DFT results

Within HSEsol, the (110) surface of β-PbO2 (P42/mnm) (10.6 Å film) is found to have a calculated smallest direct gap of 0.881 eV.

The point defect In$_{Sn}$ in SnSSe (P6$_3$mc) (1 in 8) was studied in HSE06+D3(BJ) (remark: doubtful: it includes the strain energy of another functional's geometry), where its substitution energy equals 0.74 eV.

A slab cut parallel to the (10$\bar{1}$0) plane of Y-Mn-Sn compound Y$_6$MnSn$_2$ (about 14 Å thick (on the ordered crystal's own axes), with Pb for the outermost Sn) was studied in DFT (r2SCAN), where its magnetic moment equals 0.03 μB per atom.

Within hybrid DFT (HSE06), the (101) surface of Zr-Nb-Mn compound ZrNb$_4$Mn$_5$ (P4/mmm) (9.0 Å film) (remark: doubtful: it includes the strain energy of another functional's geometry) is found to have a surface energy of 1.59 J/m².

The (110) surface of LaYRuCu (F-43m) (7.3 Å film) was studied in r2SCAN+SOC, where its work function equals 3.17 eV.

Within WC, a neutral Ta vacancy in YTaGe (I4/mmm) (30-atom cell) is found to have a density of states within about 0.4 eV of the Fermi level of 0.891 states/eV per atom.

Within hybrid DFT (HSE06), the (010) surface of chromium nickel boride Cr$_2$NiB$_2$ (Immm) (10.8 Å film) (remark: doubtful: it includes the strain energy of another functional's geometry) is found to have a surface energy of 3.58 J/m².

the Ti-Ni compound TiNi$_5$ (Cmmm) was studied in EAM (force field), where its volume equals 11.7 Å³ per atom.

Within DFT-PBEsol, Zn substituting for Ga in HgGa2Po4 (I-42m) (1 in 10) is found to have a calculated gap between filled and empty levels of 0.000 eV.

A slab cut parallel to the (100) plane of barium silver germanide BaAg$_2$Ge$_2$ (about 9 Å thick, with Cu for the outermost Ag) was studied in DFT (LDA), where its density of states within about 0.2 eV of the Fermi level equals 0.444 states/eV per atom.

A 2D slab of ScSeCl (Pmmn) (1 layer) was studied in EV93, where its electron affinity equals 4.11 eV.

Hf6MnZn5 (Immm) was studied in DFT (r2SCAN), where its formation energy equals -0.21 eV per atom.